Pt₄B(011̄2) slab [R3̄m, rhombohedral], terminated by 2 Pt, with Pt₂B beneath by DFT (r2SCAN) => mean tensile surface stress (τ11 + τ22)/2 2.7 N/m
MnPd₂(100) slab [Pnma, orthorhombic], MnPd-terminated, with Pd beneath by DFT (r2SCAN) => mean tensile surface stress (τ11 + τ22)/2 1.2 N/m